DFT results

compound  space group  case  method  remark  result  experimental value
Rh3Al2In  #123  -  PET-OMat-S (machine-learned potential)  -  G_H 75.60 GPa; Young's modulus (Voigt–Reuss–Hill average) 197.3 GPa; c11 299.3 GPa; c12 85.49 GPa; c13 133.9 GPa; c33 217.4 GPa  -
Na5CuO2Te  #123  -  r2SCAN  doubtful  CBM effective mass 0.62 m_e  -
Ti5InAl4  P4/mmm  -  LDA  -  volume per atom 15.8 Å³/atom  -
ordered Cd0.4Zn0.6S0.8Se0.2  #44  -  r2SCAN  -  lowest zone-centre optic mode frequency (negative when imaginary) 42.04 cm-1; average lattice thermal conductivity at 300 K 8.271 W/m-K; average lattice thermal conductivity of the isotopically pure crystal at 300 K 8.584 W/m-K  -
indium (In)  #139  -0.8% uniaxial strain along [110]  PBEsol  -  electron-phonon resistivity at 300 K 7.3 μΩ cm  unstrained In (I4/mmm): resistivity = 8 μΩ cm (293 K, bulk metal)
indium(III) oxide (In2O3)  #60  +0.75% uniaxial strain along [010]  optB88-vdW  -  calculated lowest direct bandgap 0.999 eV  unstrained In2O3 (cubic bixbyite, Ia-3): optical gap = 3.75 eV
Ca3AlO4F  #140  -  r²SCAN+D3(BJ)-ATM  -  E_f -3.45 eV atom⁻¹  -
SrScAgTe3  #63  -  r2SCAN  -  mass per unit volume 5.863 g/cm3; nearest-neighbor distance averaged over all atoms 2.892 Å; a-axis lattice constant 4.344 Å; cell length b 14.55 Å; c lattice constant 11.17 Å; average first-shell bond length around the Te site 2.987 Å  -